Computed values

1. bare cubic TaN(100), distorted, S atom (bonded to H and C, and to Ta of the surface) of intact adsorbed MeSH, coverage 0.65 per nm²: r2SCAN ΔSCF on r2SCAN+rVV10 geometries (remark: its lab check passed, but had no case like this; the thin slab distorts; the surface is metastable, as it has a lower form; the slab is probably too thin, so it may be 0.4 eV off) core-level S 2p3/2 binding energy (from the Fermi level, calibrated to one measured line) 164.41 eV